First-principles data

amorphous Hf73Ti27 oxide was studied in r²SCAN (remark: a learned potential made the glass), where its static relative permittivity equals 21.2.
Within r²SCAN+rVV10, glassy In2O3-Ga2O3 (36 mol% Ga2O3, balance In2O3) (remark: a learned potential made the glass) is found to have a density ρ of 6.415 g cm⁻³, a Young's modulus of 118 GPa, an average cation coordination of 5.28, a mean bond length of 2.078 Å and an energy of formation of -1.87 eV per atom.
Within a learned potential, glassy Ge23.5Sb8Se68.5 (at.%) is found to have a density ρ of 4.179 g cm⁻³, an atomic number density ρ_0 of 31.10 atoms/nm³ and a ⟨r⟩ of 2.575.
glassy In2O3-SnO2 (molar ratio 43.9:56.1) was studied in r²SCAN (remark: a learned potential made the glass), where its static relative permittivity equals 15.8.
Within r²SCAN, amorphous Si45Al29Sc20Y6 oxynitride with 6% N (remark: a learned potential made the glass) is found to have a ΔE_f of -3.04 eV per atom.
Within r²SCAN, melt-quenched amorphous Co65Hf9B26 (at.%) (remark: a learned potential made the glass) is found to have a density ρ of 9.258 g cm⁻³, a ⟨CN⟩ of 11.8, a mean bond length of 2.429 Å and an energy of formation of -0.0924 eV per atom.
Within r²SCAN with HSE06's shift, glassy Ge45Te35Se20 (at.%) (remark: a learned potential made the glass) is found to have an index of refraction at 1550 nm of 4.401.
melt-quenched amorphous Y50Zr30Ti20 was studied in r²SCAN (remark: a learned potential made the glass), where its density ρ equals 5.022 g cm⁻³, its ⟨CN⟩ equals 11.9, its mean bond length equals 3.341 Å and its energy of formation equals 0.195 eV per atom.
glassy Al2O3–HfO2 (53.8 mol% Al2O3, 46.2 mol% HfO2) was studied in r²SCAN with HSE06's shift (remark: a learned potential made the glass), where its calculated optical band gap (Tauc) equals 5.90 eV and its index of refraction at 633 nm equals 1.828.
Within HSE, glassy Ge19Se81 (at.%) (remark: a learned potential made the glass) is found to have a calculated gap without tail states of 2.35 eV.
Within r²SCAN+rVV10, amorphous Hf65Al24Ta11 oxide (remark: a learned potential made the glass) is found to have a density ρ of 8.068 g cm⁻³, a Young's modulus of 146 GPa, an average cation coordination of 5.87, a mean bond length of 2.035 Å and an energy of formation of -3.54 eV per atom.
Within r²SCAN, glassy SnO2–Ga2O3–ZnO–Al2O3 (48.4 mol% SnO2, 13.7 mol% Ga2O3, 27.3 mol% ZnO, 10.6 mol% Al2O3) (remark: a learned potential made the glass) is found to have a static relative permittivity of 12.6.